Crystal; Symmetry; Method; Remark; Result
TiCuSi2; P4/nmm; DFT-r2SCAN; -; "permittivity at 633 nm (ε1) 1.8; permittivity at 633 nm (ε2) 26"
Ti2Mo6Al; C2/m; DFT-r2SCAN; metallic, and in good metals electrons carry most of the heat; "bulk over shear modulus 2.73; longitudinal sound speed 6.16 km/s; transverse sound speed 3.06 km/s; mean sound speed 3.43 km/s; Debye temperature 408 K; minimum lattice thermal conductivity 1.1 W/(m K)"
TaPt8Zn2; C2/m; DFT-r2SCAN; -; "states at Fermi level with spin-orbit coupling 0.66 per eV per atom; cohesive energy with spin-orbit coupling 5.18 eV/atom"
Th2Pt3CuAl4; P-4m2; DFT-r2SCAN; -; "plasma frequency 4.05 eV; rms Fermi velocity 4.55 ×10⁵ m/s; resistivity times mean free path 14.5 ×10⁻¹⁶ Ω m²; lowest plasma frequency 2.22 eV; highest plasma frequency 4.70 eV; resistivity times mean free path along best axis 10.9 ×10⁻¹⁶ Ω m²"